Calculated properties

Calculations on ordered Ba3AsSe0.5S0.5 (P21/c) with r2SCAN+rVV10 shifted to the HSE06 gap yield a n(0) of 3.27, an electronic part of the relative permittivity (ε_el) of 10.7, a n at 589 nm of 3.15, a long-wavelength birefringence of 0.278, a birefringence Δn at 589 nm of 0.061 and a direct absorption onset at α = 1 μm⁻¹ of 0.57 eV.
Calculations on Sn2SeI2 (R-3m) with r2SCAN+rVV10 shifted to the HSE06 gap yield a n(0) of 3.35, an electronic part of the relative permittivity (ε_el) of 11.2, a n at 589 nm of 4.43, a long-wavelength birefringence of 0.159, a birefringence Δn at 589 nm of 0.583 and a direct absorption onset at α = 1 μm⁻¹ of 1.65 eV.
Calculations on CoHf6Br15 (Im-3m) with r2SCAN+rVV10 shifted to the HSE06 gap yield a n(0) of 2.40, an electronic part of the relative permittivity (ε_el) of 5.77, a n at 589 nm of 2.84, a direct absorption onset at α = 1 μm⁻¹ of 1.94 eV, a calculated E_onset − E_g of 0.00 eV and a direct absorption onset at α = 10 μm⁻¹ of 2.26 eV.
With r2SCAN shifted to the HSE06 gap, we obtain for Ca2VN3 (Cmce) a n(0) of 2.54, an electronic part of the relative permittivity (ε_el) of 6.43, a n at 589 nm of 2.78, a long-wavelength birefringence of 0.063, a birefringence Δn at 589 nm of 0.133 and a direct absorption onset at α = 1 μm⁻¹ of 2.41 eV.
With r2SCAN shifted to the HSE06 gap, we obtain for K6TlF12 (R-3) a n(0) of 1.43, an electronic part of the relative permittivity (ε_el) of 2.05, a n at 589 nm of 1.46, a long-wavelength birefringence of 0.020, a birefringence Δn at 589 nm of 0.021 and an Abbe coefficient of 26.
With r2SCAN shifted to the HSE06 gap + spin-orbit coupling, we obtain for Sr3TeO4I2 (Amm2) a n(0) of 1.96, an electronic part of the relative permittivity (ε_el) of 3.85, a n at 589 nm of 2.01, a long-wavelength birefringence of 0.102, a birefringence Δn at 589 nm of 0.111 and an Abbe coefficient of 27.
With r2SCAN shifted to the HSE06 gap + spin-orbit coupling, we obtain for ordered BiOI0.5Cl0.5 (P4mm) a n(0) of 2.60, an electronic part of the relative permittivity (ε_el) of 6.78, a n at 589 nm of 2.84, a long-wavelength birefringence of 0.222, a birefringence Δn at 589 nm of 0.289 and a direct absorption onset at α = 1 μm⁻¹ of 2.53 eV.
With r2SCAN+rVV10 shifted to the HSE06 gap, we obtain for TeSO4 (C2/c) a n(0) of 1.80, an electronic part of the relative permittivity (ε_el) of 3.24, a n at 589 nm of 1.85, a long-wavelength birefringence of 0.297, a birefringence Δn at 589 nm of 0.326 and an Abbe coefficient of 23.